Computed values

compound	space group	system	functional	computed VBM–CBM gap [eV]
Co2RhAl	P4/mmm	-	PBEsol+DMFT	0.00
B7P2As3Sb2	R3m	+3.6% biaxial strain in the (11-20) plane	HSE06	0.68